First-principles data

bare ruthenium(0001), reaction Hf(NO3)4 → Hf(NO3)4* (between the inhibitors) at a full inhibitor layer of acetylacetone (enol) (bound by Hacac → C5H7O2* + ½ H2; 2.5 per nm²), 1.57 nm² supercell, gas pressure 10 Pa by transition-state theory on optB88-vdW//r²SCAN+rVV10 (remark: not checked against measurements; from a constrained structure, not a true saddle; other bonds change too; the adsorbed precursor is ionized, so this holds only at about one per cell; the inhibitors move aside, over an unknown barrier; the top may be a constrained point on the way into the layer; with estimated vibrations) -> lg(r_net / s⁻¹) per site, competing pathways excluded, T = 150 °C 1.1, lg(r_net / s⁻¹) per site, competing pathways excluded, T = 250 °C 0.6, lg(r_net / s⁻¹) per site, competing pathways excluded, T = 350 °C 0.2
AlN [P63mc], wurtzite structure, in tension along [0001], other stresses relaxed by r2SCAN -> ΔV/V0 at 15% tensile strain 12.1 %, ΔV/V0 at 15.8% tensile strain 12.8 %, ΔV/V0 at 17.5% tensile strain 14.7 %, ΔV/V0 at 20% tensile strain 17.7 %
Si, Sn_{Si}–F_{i} center, charge -1, atom: F with 1 Si at 1.82 Å, part of the defect by r²SCAN ΔSCF (remark: such values missed their lab check, which had only other elements; one k-point can split like atoms by about 0.3 eV) -> F 1s XPS chemical shift vs. interstitial F (q = +1) -4.31 eV, F 1s initial-state CLS vs. F_i (q = +1) -3.66 eV, final-state component of the F 1s CLS (vs. F_i with q = +1) -0.65 eV
InGaZnO4 [P2/m, #10], point defect Ta_{Ga}, Ga and Zn ordered in rows, charge +2, atom: Ga with 4 O at 1.85 to 1.91 Å, 3.3 Å from the defect by r2SCAN -> ground-state Bader charge of Ga 1.90 e, Bader charge difference Δq of Ga (defective minus pristine crystal) -0.03 e
gas-phase addition of N2H4 to MoOF4 to form Mo(NH2NH)(OH)F4 by ωB97X-D3(BJ) -> S(TS) − S(separated reactants) at 298 K and 1 bar on the singlet spin surface -182.8 J/(mol K), zero-point vibrational energy contribution to the enthalpy of activation from separated reactants along the singlet path -2.2 kJ/mol
CuAl2 [I4/mcm, #140], point defect S_{i}, lowest-energy site, S coordinated by 4 Al by r2SCAN -> energy quantum of the softest of the three localised sulfur vibrations with the host held fixed 38 meV, intermediate ħω of the three localized S modes in a rigid host lattice 38 meV, highest S vibrational frequency ħω in the rigid-lattice approximation 39 meV
an antiparallel bilayer of ZrSe2 in AbC CbA stacking, under a vertical pressure of 8 GPa, sites lettered from the bottom, anions in capitals by rev-vdW-DF2 (remark: not checked against measurements; sensitive to the choice of valence shells) -> enthalpy relative to the AbC AcB stacking configuration 346.49 meV per unit cell, interlayer distance between facing atomic planes 2.994 Å
O3 adsorbed on bare Si0.5Ge0.5(100), with buckled dimers (p(2×2)), coverage 0.82 per nm², intact by r²SCAN+rVV10 (remark: one random arrangement of the alloy; at best metastable, as a reacted form is lower in r2SCAN+rVV10) -> adsorption-induced deformation energy of the surface 0.52 eV, deformation energy of the adsorbate 1.60 eV, E_int between the deformed adsorbate and surface -6.63 eV, ΔEc,nl on adsorption (nonlocal dispersion term) -0.15 eV, ΔE_ZPE on adsorption 0.03 eV, highest harmonic wavenumber of the adsorbate 889 cm⁻¹
NiSi2 [Fm-3m, #225], vacancy-mediated P diffusion on the Si sublattice, path: the lowest for long-range travel by PBEsol (remark: not checked against measurements) -> diffusion barrier 1.30 eV, migration volume (positive if pressure raises the barrier) 2.4 Å^3, dE_m/dε for in-plane biaxial strain, (001) plane (ε > 0 in tension, min. over orientations) -36 meV/%, maximum ∂Em/∂ε_biax over orientations, (001) plane, tensile strain positive 13 meV/%, lowest (signed) strain coefficient of the migration energy among orientations, under uniaxial tension along [100] -20 meV/%, maximum strain derivative of the migration barrier over orientations, uniaxial stress along [100] (tensile strain positive) 9 meV/%
Al(CH3)I2 adsorbed on Cu(111) by detailed balance with unit sticking on optB88-vdW//rev-vdW-DF2 (remark: the same calculation in rev-vdW-DF2 missed its lab check on binding energies) -> log10(kd/s⁻¹) for desorption at 200 °C -5.6, log10(kd/s⁻¹) for desorption at 300 °C -1.7, log10(kd/s⁻¹) for desorption at 400 °C 1.0
gas-phase ligand-exchange reaction GeCl4 + Al(C2H5)3 → GeCl3CH2CH3 + Al(C2H5)2Cl by r²SCAN-D4//ωB97X-D3(BJ) (remark: not checked against measurements) -> enthalpy change from reactants to products at 298 K -138.3 kJ/mol
unsupported 8-cation-layer HfO2 (011) slab cleaved from the monoclinic P21/c phase, double-sided H2O adsorption, 5 per side per 37 Å² cell by one-shot HSE06 on r²SCAN+rVV10 orbitals and geometries (remark: not checked against measurements; some molecules are loosely bound and turn easily; sensitive to the arrangement of H; the k-mesh can miss a band edge) -> mean ionization potential (IP) of the top and bottom surfaces 6.22 eV, electron affinity E_vac − EC (avg. of both sides) 0.76 eV, calculated band-gap energy (counting any surface states) 5.47 eV
the Hf vacancy on Hf/Si-terminated FeB-type HfSi(001), ideal cut, lowest-energy termination by r2SCAN (remark: not checked against measurements; uses lower magnetic states in which it wasn't relaxed; this ideal face wouldn't be stable in equilibrium) -> attempt frequency ν0 (Vineyard) along [010] 30 THz, absolute value of the imaginary vibrational frequency at the transition state, along [010] 1.7 THz
θ-Al2O3 [C2/m], F on O's site next to a vacancy of O, in its lowest form at each charge by HSE06 (remark: the supercell may bias an open shell's anisotropy; its two charges lie on unlike sites or axes; not checked against measurements) -> defect level E(0/-1) − Ev, hydrostatic strain with ΔV/V₀ = -1.5% 5.951 eV, defect level E(0/-1) − Ev, hydrostatic strain with ΔV/V₀ = +1.5% 5.885 eV, thermodynamic transition level ε(0/-1) relative to the valence band maximum under -2% biaxial strain in the (001) plane 6.218 eV, (0/-1) charge transition level above the VBM at -1% strain under uniaxial stress along [100] 5.921 eV, (0/-1) charge transition level above the VBM at +1% strain under uniaxial stress along [100] 5.913 eV
ZnS [P63mc, #186], (0001) intrinsic stacking fault with ...ABABCACA... stacking by r2SCAN -> dilatation normal to the fault plane -0.018 Å, −eΔφ across the fault, going toward the cation face (φ = electrostatic potential) -0.022 eV
amorphous multicomponent oxide with In, Ga and Zn cations in a mole ratio of 2:2:1, 28 Ga atoms, pristine structure from quench run 6 by r2SCAN (remark: not checked against measurements; a learned potential made the glass) -> width (standard deviation) of the distribution of initial-state 1s shifts over gallium atoms 0.18 eV, min. Ga 1s ΔEB (initial state, vs. mean) -0.41 eV, maximum ΔEB(Ga 1s) (initial-state, relative to the atoms' mean) 0.32 eV